formula, space group, case, method, remark, formation enthalpy [eV]
TaW7, P-4m2, "neutral H_i, supercell of 32 atoms, under tungsten-rich conditions", AM05, doubtful: it includes the strain energy of another functional's geometry, -0.02